compound, space group, case, method, result
monoclinic SrMg3Si4O12, C2, -, r2SCAN, energy of formation -3.1 eV/atom
Ce2Ru2In, Cmmm, -, r2SCAN, net moment 0.0 μB/atom
hexagonal Ca2ZnGe3, P6_3/mmc, -, r2SCAN, energy of formation -0.6 eV/atom
CdSeO4, F-43m, -, r2SCAN, bulk modulus 54 GPa
orthorhombic Y3Ni3Ga8, Immm, "(011)-oriented surface, spin-restricted", PBEsol, surface energy 1.4 J/m2
triclinic MgSb2(PO4)2(OH)2, P1, -, r2SCAN, net moment 0.0 μB/atom
CaV2O6, C2/m, (110) surface, r2SCAN, surface energy 0.6 J/m2
L12 Ni3Ge, -, (111)-oriented surface, r2SCAN, surface energy 1.8 J/m2